Computed values

Within r2SCAN, La8SSeTe4W2 (C2/m, monoclinic) (at the lattice parameters of La8Sb2Te4SeS) is found to have an avg. NN distance rNN of 3.019 Å and a mean bond length between the W site and its 6 nearest neighbours of 2.998 Å.